{"compound": "Al₆Cu₂PtRu₃", "space_group": "I4mm, No. 107", "method": "PET-MAD-S 1.6 (machine-learned potential)", "remark": "doubtful: the cell and its end members may not have kept one structure", "mixing energy relative to Ru₂CuAl₃ and Pt₂CuAl₃ in the P4/mmm structure [meV per atom]": -30.48}